wurtzite AlN with Mg on an Al site and O on an N site, paired, at the 180° domain wall on (21-30), an IDB* broken by a kink at every 2.5 cells, which steps forward by shifting these kinks along, carrying one defect of charge 0 on every 82 Å² of wall, placed at (0.333, 0.667, 0) and (0.333, 0.667, -0.5) in the cell of the non-polar parent by r²SCAN+rVV10 → shortest Mg bond length at the most stable site at the domain wall 1.96 Å, Mg Bader charge at the energetically favoured wall site 1.70 e, shortest O bond length at the most stable site at the domain wall 1.86 Å, O Bader charge at the energetically favoured wall site -1.79 e, shortest Mg bond length in the preferred domain 1.99 Å, QB(Mg), lower-energy domain 1.70 e
Mg-for-Al substitution at the (21-30) 180° domain wall of wurtzite-structure AlN, IDB* kinked at intervals of 2½ cells, wall step carried by those kinks, +4% equibiaxial strain normal to P, charge -1, areal defect density on the wall of 1 per 83 Å² by r²SCAN+rVV10 → shortest Mg bond length at the most stable site at the domain wall 2.06 Å, Mg Bader charge at the energetically favoured wall site 1.70 e, shortest Mg bond length in the preferred domain 2.08 Å, QB(Mg), lower-energy domain 1.70 e